DFT results

formula  symmetry  system  method  remark  result
VO2  Pnma  neutral O monovacancy, site 4c at 0.45 0.25 0.58, O-rich  r2SCAN+U  -  formation energy E_f 4.79 eV
L12 ZrPt3  Pm-3m  neutral Pt monovacancy, Pt-rich  r2SCAN  -  unrelaxed defect formation energy 2.34 eV; change in net magnetic moment 0.0 μ_B
alpha-Al2O3  -  defect pair of C replacing O and C replacing O  HSE06  C_O–C_O(-4) may not be converged; a level of C_O–C_O may be missing  net spin magnetic moment ms at defect charge -4 0 μ_B
Y3CuO6  P-1  Y self-interstitial  HSE06  -  transition level ε(3+/2+) measured from the VBM 0.30 eV; transition level ε(3+/2+) measured down from the CBM 1.96 eV